DFT results

According to r2SCAN+rVV10, the reaction MeSH → CH3S* + H* (by C-H scission; MeSH = methanethiol) on bare (0001) face of ruthenium (1.01 nm² surface unit cell) has a dTS(C–H) of the bond cleaved in the reaction of 1.43 angstrom and a lower bound on ν_imag of the transition state of 873 1/cm.
According to r2SCAN+rVV10, the reaction Et2S → C4H9S* + H* (by C-H scission; Et2S = diethyl sulfide) on bare Mo(110) (1.12 nm² cell) has a dTS(C–H) of the bond cleaved in the reaction of 1.44 angstrom, a lower bound on ν_imag of the transition state of 1047 1/cm and a zero-point vibrational energy (ZPVE) correction to the transition-state energy vs separated reactants of -0.18 eV.